DFT results

When undoped SrO (NaCl type, Fm-3m) is measured, the band gap is 6.0 eV (approximate). RPBE predicts that Ba substituting for Sr in rock-salt SrO in Fm-3m (1 in 16) has a calculated maximum gap around the Fermi energy of 3.210 eV and a calculated HOMO-LUMO energy gap ΔE_HL of 3.210 eV.

GGA-PBE predicts that N substituting for O (next to 2 Ge and 1 Ti) in TiGeO4 in Cmmm (25% N) has a calculated maximum gap around the Fermi energy of 0.478 eV and a calculated HOMO-LUMO energy gap ΔE_HL of 0.478 eV.

In experiments on undoped PbS (Fm-3m), the band gap is 0.41 eV (bulk). HSE06@PBE predicts that tellurium on the sulfur site in galena (PbS) (1/16 substitution) has a calculated maximum gap around the Fermi energy of 0.814 eV and a calculated HOMO-LUMO energy gap ΔE_HL of 0.814 eV.

Experiment gives unstrained Ag2S (α) a band gap of 1.0 eV (approximate). r2SCAN+rVV10 gives orthorhombic Ag2S in No. 63 (biaxially strained by -1% in the (001) plane) a calculated maximum gap around the Fermi energy of 1.482 eV and a calculated HOMO-LUMO energy gap ΔE_HL of 1.482 eV.

LDA predicts that orthorhombic CaMgAsBr in No. 25 has a calculated maximum gap around the Fermi energy of 0.917 eV and a calculated HOMO-LUMO energy gap ΔE_HL of 0.917 eV.

HSE06@PBE gives a neutral vacancy on the oxygen sublattice (next to 1 Hf and 2 Sn) in orthorhombic HfSn2GeO8 in No. 71 (24-atom supercell) a calculated maximum gap around the Fermi energy of 1.253 eV and a calculated HOMO-LUMO energy gap ΔE_HL of 1.253 eV.

HSE gives La substituting for Ca in Na2CaOF2 in P4/mmm (under +1% of biaxial strain in the (001) plane (on the ordered crystal's own axes), 1 in 4) (remark: doubtful: the moment doesn't fit the electron count, so bands are partly filled on this k-mesh) a calculated maximum gap around the Fermi energy of 2.942 eV, a calculated HOMO-LUMO energy gap ΔE_HL of 0.000 eV, a net spin magnetic moment per cell of 0.750 μB and a max. atomic spin moment m_s of 0.015 μB.

r²SCAN predicts that a neutral vacancy on the tellurium sublattice in tetragonal TeSe2 in No. 96 (24-atom supercell) has a calculated maximum gap around the Fermi energy of 0.696 eV and a calculated HOMO-LUMO energy gap ΔE_HL of 0.696 eV.